r2SCAN+U run on huebnerite MnWO4, temperature: 300 finished: share of the heat-carrying phonons' scattering that is by four-phonon collisions at 300 K by the Boltzmann equation in r2SCAN+U = 5.1 %, free path beyond which half of the heat is carried at 300 K by the Boltzmann equation in r2SCAN+U = 20.8 nm
r2SCAN+U run on TiSnO4 (space group Cmmm, #65) finished: share of the heat-carrying phonons' scattering that is by four-phonon collisions at 300 K by the Boltzmann equation in r2SCAN+U = 19.8 %
r2SCAN+U run on Sr3Ga2P4 (space group C2/c) finished: share of the heat-carrying phonons' scattering that is by four-phonon collisions at 300 K by the Boltzmann equation in r2SCAN+U = 10.7 %
r2SCAN+U run on Zn2W3O8 (space group P63mc, #186) finished: share of the heat-carrying phonons' scattering that is by four-phonon collisions at 300 K by the Boltzmann equation in r2SCAN+U = 4.8 %, rise in the lattice thermal conductivity in r2SCAN+U at 300 K with one isotope of each element = 1.2 %
r2SCAN+U run on delafossite CuGaO2 finished: share of the heat-carrying phonons' scattering that is by four-phonon collisions at 300 K by the Boltzmann equation in r2SCAN+U = 14.0 %
r2SCAN+U run on GdTa3O9 (space group P21/m, #11), temperature: 300 finished: share of the heat-carrying phonons' scattering that is by four-phonon collisions at 300 K by the Boltzmann equation in r2SCAN+U = 4.0 %, free path beyond which half of the heat is carried at 300 K by the Boltzmann equation in r2SCAN+U = 38.1 nm
r2SCAN+U run on ZnNiGe2O6 (space group R3, #146), temperature: 300 finished: share of the heat-carrying phonons' scattering that is by four-phonon collisions at 300 K by the Boltzmann equation in r2SCAN+U = 6.2 %, free path beyond which half of the heat is carried at 300 K by the Boltzmann equation in r2SCAN+U = 75.6 nm
r2SCAN+U+rVV10 run on Sr2VCl6 (space group C2/m, #12) finished: share of the heat-carrying phonons' scattering that is by four-phonon collisions at 300 K by the Boltzmann equation in r2SCAN+U = 9.0 %, free path beyond which half of the heat is carried at 300 K by the Boltzmann equation in r2SCAN+U = 26.0 nm